First-principles data

Crystal	Symmetry	Functional	Drude plasma energy ħΩ_p [eV]	vF,rms [×10⁵ m/s]	ρ0λ product [×10⁻¹⁶ Ω m²]	Lowest plasma frequency ωp [eV]	Largest principal plasma frequency [eV]	Figure of merit ρλ along the optimal transport axis [×10⁻¹⁶ Ω m²]
La3Ti2O7	Fmmm	r²SCAN+U	2.40	3.91	34.3	0.54	3.22	20.3